DFT results

crystal & space group & system & functional & remark & result \\
\hline
Al$_5$Mo & #167 & site-exchange disorder, direction-averaged, atomic motion neglected, long-range order -0.01, ordered limit 1, random limit 0 & LDA + Kubo-Greenwood on PBEsol geometries & not checked against measurements; a cell changed shape, which a film might not allow & residual resistivity 120 μΩ cm \\
nickel disilicide & #225 & germanium atoms randomly occupying silicon lattice sites, concentration 9% on the silicon sublattice, 5.8 per 100 sites overall, frozen ions, orientationally averaged & PBEsol + Kubo-Greenwood & not checked against measurements; the extrapolation to zero broadening is over 20% unsure & residual resistivity 6.6 μΩ cm; residual resistivity per defect concentration 1.1 μΩ cm per % of sites \\
nickel monoaluminide & #221 & randomly distributed C interstitials, 2.8 per 100 lattice sites, initial site selected by a machine-learning potential, static lattice, directionally averaged & LDA + Kubo-Greenwood on PBEsol geometries & not checked against measurements; the interstitials may not be on their most stable site; another site could change it twofold or more; many interstitials left their starting site & residual resistivity 37.5 μΩ cm; residual resistivity per defect concentration 13 μΩ cm per % of sites \\
PdAl & P213 & randomly placed Al vacancies, 6.2 per 100 lattice sites, or 12% of the Al sites, atoms at rest, averaged over directions & PBEsol + Kubo-Greenwood & not checked against measurements & residual resistivity 66.8 μΩ cm; residual resistivity per defect concentration 11 μΩ cm per % of sites \\
dimolybdenum nitride & #141 & randomly located molybdenum vacancy defects (V_Mo), concentration 18% on the molybdenum sublattice, 12.0 per 100 sites overall, frozen ions, orientationally averaged & LDA + Kubo-Greenwood on PBEsol geometries & not checked against measurements; the perfect host distorts too; even the perfect host changes shape in PBEsol, so it may not keep this structure & residual resistivity 170 μΩ cm; residual resistivity per defect concentration 14 μΩ cm per % of sites \\
HfAl & #63 & hafnium atoms randomly occupying aluminum lattice sites, concentration 12% on the aluminum sublattice, 6.2 per 100 sites overall, frozen ions, orientationally averaged & LDA + Kubo-Greenwood on PBEsol geometries & not checked against measurements & residual resistivity 119 μΩ cm; residual resistivity per defect concentration 19 μΩ cm per % of sites \\
Mo3Al & Pm-3n & randomly placed Mo atoms on Al sites, 3.1 per 100 lattice sites, or 12% of the Al sites, atoms at rest, averaged over directions & r2SCAN + Kubo-Greenwood on PBEsol geometries & not checked against measurements & residual resistivity 85.4 μΩ cm; residual resistivity per defect concentration 27 μΩ cm per % of sites \\
AuAl & #11 & site-exchange disorder, direction-averaged, atomic motion neglected, long-range order 0.00, ordered limit 1, random limit 0 & r2SCAN + Kubo-Greenwood on PBEsol geometries & not checked against measurements; the perfect host distorts too; the lattice partly rebuilt itself on relaxing; a cell changed shape, which a film might not allow; not fully relaxed & residual resistivity 94.6 μΩ cm \\
iridium & #225 & phosphorus atoms randomly occupying iridium lattice sites, N$_{defects}$/N$_{sites}$ = 5.8/100, static ions, directional average & LDA + Kubo-Greenwood on PBEsol geometries & not checked against measurements; spin-orbit coupling, which is left out, would probably raise it & residual resistivity 29.8 μΩ cm; residual resistivity per defect concentration 5.2 μΩ cm per % of sites \\
Ru & P63/mmc & randomly placed Al atoms on Ru sites, 3.1 per 100 lattice sites, atoms at rest, averaged over directions & r2SCAN + Kubo-Greenwood on PBEsol geometries & not checked against measurements & residual resistivity 20.0 μΩ cm; residual resistivity per defect concentration 6.4 μΩ cm per % of sites \\
Cu$_3$Al & #59 & randomly located copper vacancy defects (V_Cu), concentration 8% on the copper sublattice, 6.2 per 100 sites overall, frozen ions, orientationally averaged & LDA + Kubo-Greenwood on PBEsol geometries & not checked against measurements; a cell changed shape, which a film might not allow & residual resistivity 15.0 μΩ cm; residual resistivity per defect concentration 2.4 μΩ cm per % of sites \\
structurally amorphous TiAl & - & simulated melt quench, clamped nuclei & LDA + Kubo-Greenwood on PBEsol geometries & the same calculation in r2SCAN missed its lab check on glasses; a learned potential made the glass & residual resistivity 183 μΩ cm \\
structurally amorphous Al$_3$Hf & - & simulated melt quench, clamped nuclei & r2SCAN + Kubo-Greenwood on PBEsol geometries & this method missed its lab check on glasses; a learned potential made the glass & residual resistivity 138 μΩ cm \\
niobium disilicide & #180 & silicon atoms randomly occupying niobium lattice sites, concentration 17% on the niobium sublattice, 5.8 per 100 sites overall, frozen ions, orientationally averaged & PBEsol + Kubo-Greenwood & not checked against measurements; many defects may have changed form on relaxing & residual resistivity 188 μΩ cm; residual resistivity per defect concentration 32 μΩ cm per % of sites \\
zirconium monosilicide & #63 & randomly located zirconium vacancy defects (V_Zr), concentration 12% on the zirconium sublattice, 6.2 per 100 sites overall, frozen ions, orientationally averaged & r2SCAN + Kubo-Greenwood on PBEsol geometries & not checked against measurements & residual resistivity 189 μΩ cm; residual resistivity per defect concentration 30 μΩ cm per % of sites \\
CoSi2 & Fm-3m & randomly placed C atoms on Si sites, 2.9 per 100 lattice sites, or 4% of the Si sites, atoms at rest, averaged over directions & PBEsol + Kubo-Greenwood & not checked against measurements; many defects may have changed form on relaxing & residual resistivity 77.7 μΩ cm; residual resistivity per defect concentration 27 μΩ cm per % of sites \\